Compound & Symmetry & System & Functional & Remark & Result \\
\hline
Sc$_{0.25}$Cr$_{0.75}$N & Fm$\bar{3}$m & random solid solution & r²SCAN & - & mean sizes of spin moments in atomic spheres (Cr) 2.33 μB \\
Ir$_{0.75}$Ti$_{0.25}$O$_2$ & P4$_2$/mnm & random solid solution & r²SCAN & - & mean sizes of spin moments in atomic spheres (Ir) 0.09 μB \\
Al$_{0.867}$Co$_{0.133}$P & F$\bar{4}$3m & random solid solution & r²SCAN & - & mean sizes of spin moments in atomic spheres (Co) 1.24 μB \\
Ge0.25Ir0.75O2 & P42/mnm & random alloy & r²SCAN & - & mean sizes of spin moments in atomic spheres (Ir) 0.10 μB \\
Ge$_{0.938}$Rh$_{0.062}$Se & Pnma & random solid solution & r²SCAN+rVV10 & The cell didn't keep the structure that is given, since its layers have bonded to each other (one Rh-Se contact between them has closed from 3.36 to 2.47 Å), so its values are those of a distorted form & mean sizes of spin moments in atomic spheres (Rh) 0.46 μB \\
Mg$_{0.5}$Mn$_{0.5}$Se & P6$_3$mc & random solid solution & r²SCAN+rVV10 & - & mean sizes of spin moments in atomic spheres (Mn) 4.28 μB \\
Ni$_{0.125}$Mg$_{0.875}$TiO$_3$ & R$\bar{3}$ & random solid solution & r²SCAN+U & - & mean sizes of spin moments in atomic spheres (Ni) 1.69 μB \\
CuB0.25Fe0.75S2 & I-42d & chemically disordered alloy & r²SCAN & - & mean sizes of spin moments in atomic spheres (Fe) 3.33 μB \\
Zn$_{0.875}$Ni$_{0.125}$O & P6$_3$mc & random solid solution & r²SCAN & - & mean sizes of spin moments in atomic spheres (Ni) 1.59 μB \\